DFT-PBEsol gives trigonal PbCd2Cs3F9 [P-3m1] a harmonic mean of the directional hole effective masses of 1.067 m₀ and an enthalpy of mixing ΔH_mix from the Pm-3m end members CsPbF3 and CsCdF3 of -2.497 meV atom⁻¹.
DFT-PBE predicts that monoclinic ordered InTe0.125Se0.125S0.75 [Cm] has a harmonic mean of the directional hole effective masses of 0.878 m₀, a G_VRH of 13.40 GPa, an E_VRH of 31.37 GPa, a highest Γ-point phonon frequency of the simulation cell of 302.9 1/cm, an enthalpy of mixing ΔH_mix from the Pm end members In4SeS3 and In4TeS3 of 0.984 meV atom⁻¹ and a polycrystalline Poisson's ratio ν (Hill average) of 0.171.
PBE+D3(BJ) predicts that MgCdZn2O4 [Cm] has a harmonic mean of the directional hole effective masses of 0.575 m₀.
DFT-PBE predicts that monoclinic Zn6SSe5 [Cm] has a harmonic mean of the directional hole effective masses of 0.242 m₀, a G_VRH of 28.12 GPa, an E_VRH of 72.73 GPa, a polycrystalline Poisson's ratio ν (Hill average) of 0.293 and a longitudinal sound velocity vl (polycrystalline) of 4.418 km s⁻¹.
DFT-PBE gives monoclinic ordered Ga0.5Al1.5O3 [Cm] a harmonic mean of the directional hole effective masses of 4.279 m₀.
rev-vdW-DF2 gives a 2D sheet of rhombohedral GeTiO3 [R-3] (thickness 1 layer) a harmonic mean of the directional hole effective masses of 1.259 m₀.
optB88-vdW gives orthorhombic ordered W0.5Mo0.5Se2 [Pmma] a harmonic mean of the directional hole effective masses of 0.967 m₀.
DFT-PBE gives Al5PAs4 [R3m] a harmonic mean of the directional hole effective masses of 0.261 m₀, a G_VRH of 41.17 GPa, an E_VRH of 103.3 GPa, an elastic stiffness constant C11 of 132.6 GPa and an elastic stiffness constant C12 of 43.00 GPa.
r²SCAN+D3(BJ) gives AlInO3 [R3c] a harmonic mean of the directional hole effective masses of 2.699 m₀.
DFT-PBEsol gives monoclinic ordered ZnTe0.25S0.25Se0.5 [Pm] a harmonic mean of the directional hole effective masses of 0.245 m₀, a G_VRH of 27.64 GPa, an E_VRH of 72.28 GPa, a highest Γ-point phonon frequency of the simulation cell of 292.4 1/cm, an enthalpy of mixing ΔH_mix from the Pmc21 end members Zn2SSe and Zn2TeSe of 24.62 meV atom⁻¹ and a polycrystalline Poisson's ratio ν (Hill average) of 0.308.
GLLB-SC gives MgZnTe2 [P-4m2] a harmonic mean of the directional hole effective masses of 0.339 m₀.
r²SCAN+rVV10 predicts that monoclinic SnHf2S2Se4 [Cm] has a harmonic mean of the directional hole effective masses of 0.449 m₀.